When GaN (P63mc) is measured, the formation enthalpy is -37.7 kcal/mol (N2 equilibrium pressure). According to HSE06 hybrid DFT, wurtzite gallium(III) nitride (space group P6$_{3}$mc) has an energy of formation of -0.56 eV per atom.